Simulation summary

According to vdW-DF2, La<sub>2</sub>Rh<sub>2</sub>Pd(100) surface (Immm) (6.9 Å thick film) has a density of electronic states g(E) within roughly 0.2 eV on either side of the Fermi level of 0.871 states/eV per atom.
At the GGA-PBEsol level, Ba<sub>2</sub>SnBi<sub>2</sub>(100) surface (P4/mbm) (16.8 Å thick film) shows a density of electronic states g(E) within roughly 0.2 eV on either side of the Fermi level of 0.440 states/eV per atom.
According to r2SCAN+SOC, MgLa<sub>2</sub>N<sub>2</sub>(100) surface (I4/mmm) (9.3 Å thick film) has a density of electronic states g(E) within roughly 0.2 eV on either side of the Fermi level of 0.475 states/eV per atom.
According to TASK, Ag<sub>3</sub>Al<sub>4</sub>(11-20) surface (R-3m) (5.9 Å thick film) (remark: doubtful: the cells may differ in a second way, such as a distortion that only some of them made, so their differences needn't come from the stated change) has a density of electronic states g(E) within roughly 0.2 eV on either side of the Fermi level of 0.205 states/eV per atom.
According to TM, D019 La<sub>3</sub>Al(0001) surface (8.1 Å thick film) has a density of electronic states g(E) within roughly 0.2 eV on either side of the Fermi level of 1.238 states/eV per atom.
At the GGA-PBEsol level, SmCoGe(100) surface (Pnma) (3.6 Å thick film) (remark: doubtful) shows a density of electronic states g(E) within roughly 0.2 eV on either side of the Fermi level of 3.696 states/eV per atom, an electron spin polarization in an energy window around E<sub>F</sub> of 86.32 % and a maximum spin magnetic moment on a single atom of 5.454 Bohr magnetons.
According to optB86b-vdW, VMoAs<sub>4</sub> (Cm) has a density of electronic states g(E) within roughly 0.2 eV on either side of the Fermi level of 0.541 states/eV per atom.
According to HSE12, a (101) film of PtIn2 (about 11 Å thick, with Cd for the outermost In) has a density of electronic states g(E) within roughly 0.2 eV on either side of the Fermi level of 0.382 states/eV per atom.
According to HISS, the (100) surface of LuPb2 (I4/mmm) (7.7 Å film) has a density of electronic states g(E) within roughly 0.2 eV on either side of the Fermi level of 0.757 states/eV per atom.
According to PBEsol+SOC, the (100) surface of BaWFeP2 (I-4m2) (5.8 Å film) has a density of electronic states g(E) within roughly 0.2 eV on either side of the Fermi level of 0.694 states/eV per atom, a maximum spin magnetic moment on a single atom of 2.130 Bohr magnetons and a largest magnitude of the atomic orbital moment μ<sub>L</sub> of 0.061 Bohr magnetons.
At the r²SCAN level, Ag<sub>3</sub>Cu<sub>7</sub>(101) surface (P4/mmm) (5.6 Å thick film) (remark: doubtful) shows a density of electronic states g(E) within roughly 0.2 eV on either side of the Fermi level of 0.347 states/eV per atom.
At the DFT-LDA level, NaHg(001) surface (Cmcm) (5.1 Å thick film) shows a density of electronic states g(E) within roughly 0.2 eV on either side of the Fermi level of 0.386 states/eV per atom.
At the r²SCAN level, PdGaAl(100) surface (I4mm) (6.7 Å thick film) shows a density of electronic states g(E) within roughly 0.2 eV on either side of the Fermi level of 0.393 states/eV per atom.
According to r²SCAN, a (001) film of Sr<sub>3</sub>AgIn (~11 Å slab cut parallel to {110} of the tetragonal parent structure, with Tl occupying the outermost In sites) (remark: doubtful) has a density of electronic states g(E) within roughly 0.2 eV on either side of the Fermi level of 0.913 states/eV per atom.
At the HSE level, ScZr<sub>2</sub>Bi(001) surface (Cmcm) (8.5 Å thick film) shows a density of electronic states g(E) within roughly 0.2 eV on either side of the Fermi level of 0.739 states/eV per atom.
According to GGA-PBEsol, TaMo<sub>5</sub>(11-20) surface (P-3m1) (6.7 Å thick film) (remark: doubtful) has a density of electronic states g(E) within roughly 0.2 eV on either side of the Fermi level of 0.988 states/eV per atom.
At the DFT-LDA level, the (100) surface of SrPdP (I41md) (6.3 Å film) shows a density of electronic states g(E) within roughly 0.2 eV on either side of the Fermi level of 0.705 states/eV per atom.
At the HSE level, Au(0001) surface (R-3m) (7.1 Å thick film) shows a density of electronic states g(E) within roughly 0.2 eV on either side of the Fermi level of 0.252 states/eV per atom.
According to PBEsol+SOC, VCo<sub>3</sub>(111) surface (Pm-3m) (4.0 Å thick film) (remark: doubtful) has a density of electronic states g(E) within roughly 0.2 eV on either side of the Fermi level of 0.981 states/eV per atom, a maximum spin magnetic moment on a single atom of 1.161 Bohr magnetons and a largest magnitude of the atomic orbital moment μ<sub>L</sub> of 0.048 Bohr magnetons.
At the r²SCAN level, the (101) surface of YRh2Zn2 (P4/mbm) (11.2 Å film) shows a density of electronic states g(E) within roughly 0.2 eV on either side of the Fermi level of 0.377 states/eV per atom.
According to vdW-DF-C09, Mg<sub>4</sub>LaIr<sub>2</sub>(100) surface (P4<sub>2</sub>/mnm) (12.6 Å thick film) has a density of electronic states g(E) within roughly 0.2 eV on either side of the Fermi level of 0.473 states/eV per atom.
According to r²SCAN, the (110) surface of TiTaNbRu3 (P4mm) (6.5 Å film) (remark: doubtful) has a density of electronic states g(E) within roughly 0.2 eV on either side of the Fermi level of 0.771 states/eV per atom.
According to GGA-PBEsol, LaScP<sub>2</sub>(11-20) surface (R-3m) (11.9 Å thick film) has a density of electronic states g(E) within roughly 0.2 eV on either side of the Fermi level of 0.277 states/eV per atom.
At the GGA-PBEsol level, Mn<sub>2</sub>Rh<sub>3</sub>Ge(11-20) surface (P-3m1) (6.4 Å thick film) shows a density of electronic states g(E) within roughly 0.2 eV on either side of the Fermi level of 0.898 states/eV per atom, an electron spin polarization in an energy window around E<sub>F</sub> of 23.49 % and a maximum spin magnetic moment on a single atom of 3.895 Bohr magnetons.